According to WC, ZrCd (P4/nmm) has a density of states within about 0.2 eV of the Fermi level of 0.729 states/eV per atom and a mean Fermi velocity of 4.020 10⁵ m/s. According to optB88-vdW, rock-salt VC (Fm-3m) (at 10 GPa) (remark: without LO-TO splitting) has a highest zone-center phonon frequency of 565 cm-1. At the DFT-PBEsol level, HfTiN₂ (No. 123) (under biaxial strain of +3% in the (001) plane, other dimensions fixed) shows a density of states within about 0.2 eV of the Fermi level of 0.430 states/eV per atom, a mean Fermi velocity of 7.094 10⁵ m/s, an energy relative to the unstrained cell of 37.45 meV/atom and a mean in-plane stress, positive in tension of 18.04 GPa. According to r²SCAN+D3(BJ), Al₃As₂Sb (No. 119) (ε_[001] = +1.5%, uniaxial) has a mean electron effective mass of 0.33 m_e.